## monoclinic MgCu₂SnOSe₃ (Cm, monoclinic)
r2SCAN meta-GGA results
mean distance from the O site to its 4 nearest neighbours: 2.056 Å

## monoclinic MgMn₃OTe₃ (C2, monoclinic)
DFT (PBEsol) results
mean distance from the O site to its 4 nearest neighbours: 2.014 Å